When Co₂PtNi₈ [C2/m, No. 12] is calculated with DFT (r2SCAN), the volume is 11.0 Å³/atom.
We ran DFT (r2SCAN) on galena (lead sulphide) [Fm3̄m, No. 225] and found that its median energy of the optical transitions is 3.354 eV.
When ScBi₂SbSe₆ [Cm, No. 8] is calculated with HISS, the mean electron effective mass is 0.26 m_e.
We ran hybrid DFT (HSE06) on the (100) surface of Ga3N2P [Imm2] (5.1 Å film) and found that its mean distance to the nearest neighbour is 1.966 Å, its distance between the film's outermost nuclei is 4.263 Å and its shortest distance between two atoms is 1.859 Å.
We ran TM on the CaPtH₄ (001) surface [Immm, No. 71] (10.2 Å thin film) and found that its electron affinity is 4.49 eV.
We ran DFT (r2SCAN) on InAl₅ [P4/mmm, No. 123] and found that its volume is 17.6 Å³/atom.
We ran HISS on the Al₂MnWO₈ (100) surface [Cmmm, No. 65] (9.3 Å thin film) (remark: doubtful: it includes the strain energy of another functional's geometry) and found that its surface energy is 2.10 J/m2.
We ran HSE12s on chlorine on the carbon site (Cl(C)) (site 1 of 2) in Ta₄AlC₃ [P6₃/mmc, No. 194] (dopant: Cl, 16.7%) and found that its density of states within about 0.4 eV of the Fermi level is 0.323 states/eV per atom.
We ran DFT (r2SCAN) on tin on the gallium site (Sn(Ga)) in L12 Fe₃Ga (substituted fraction x = 1/8) and found that its lattice constant a is 3.663 Å, its mean distance from the doped site to its 12 nearest neighbours is 2.646 Å and its change in volume per atom is 1.862 %.
When a neutral carbon vacancy (V(C)) in Nb₂MoCN₂ [P3m1, No. 156] (calculated in a cell of 24 atoms) is calculated with r2SCAN+rVV10, the density of states within about 0.4 eV of the Fermi level is 0.356 states/eV per atom.
We ran PET-OMat-S (machine-learned potential) on SrAg2Al2 [P4/nmm] and found that its elastic constant C44 is 22.75 GPa, its Poisson's ratio (Hill average) is 0.352, its longitudinal speed of sound in a polycrystal is 3.870 km/s, its transverse speed of sound in a polycrystal is 1.847 km/s and its elastic Debye temperature is 219.4 K.
We ran SevenNet-0 (machine-learned potential) on nickel on the cobalt site (Ni(Co)) in Ta₂Co [I4/mcm, No. 140] (substituted fraction x = 1/8) and found that its substitution energy is 0.05 eV.
When Cd₄AtCl₇ [P1, No. 1] is calculated with DFT (PBEsol), the formation energy is -1.00 eV/atom.
When tantalum on the magnesium site (Ta(Mg)) in wurtzite-stannite MgCu₂SiS₄ (substituted fraction x = 1/4) is calculated with r2SCAN+D3(BJ), the substitution energy is 4.24 eV.
We ran hybrid DFT (HSE06) on the ordered Mg₀.₅Zn₀.₅O (100) surface [P4/nmm, No. 129] (4.5 Å thin film) and found that its mean distance to the nearest neighbour is 2.063 Å, its distance between the film's outermost nuclei is 2.930 Å and its shortest distance between two atoms is 2.028 Å.
When ordered InP₀.₄Sb₀.₆ [Cm, No. 8] is calculated with DFT (r2SCAN), the calculated gap between filled and empty levels is 0.000 eV.
When silicon on the gallium site (Si(Ga)) (12-fold site) in YCu₄Ga₆ [P6̄m2, No. 187] (dopant: Si, 5.56%) is calculated with DFT (PBEsol), the density of states within about 0.4 eV of the Fermi level is 0.319 states/eV per atom.
We ran WC on MoNi5 [F-43m] and found that its density of states within about 0.4 eV of the Fermi level is 1.005 states/eV per atom.
We ran hybrid DFT (HSE06) on the PbSnPo₂ (101̄0) surface [R3̄m, No. 166] (8.0 Å thin film) and found that its ionization energy is 4.80 eV.
We ran TASK on bromine on the oxygen site (Br(O)) in FrBe₂BO₃F₂ [R32, No. 155] (substituted fraction x = 1/12) and found that its calculated widest gap near the Fermi level is 7.418 eV and its calculated gap between filled and empty levels is 0.000 eV.
We ran WC on the (001) surface of Ca4PtAu [C2/c] (10.9 Å film) and found that its work function is 2.04 eV.
We ran mBJ on Ca6SiGeN6 [R3] and found that its mean electron effective mass is 0.91 m_e.
When a neutral zinc vacancy (V(Zn)) (next to 2 Co) in ZrCoZn₄ [Pmma, No. 51] (calculated in a cell of 24 atoms) is calculated with DFT-LDA, the density of states within about 0.4 eV of the Fermi level is 0.599 states/eV per atom.
We ran DFT (PBEsol) on lithium on the copper site (Li(Cu)) in L12 PdCu₃ (substituted fraction x = 1/24) and found that its density of states within about 0.4 eV of the Fermi level is 0.389 states/eV per atom.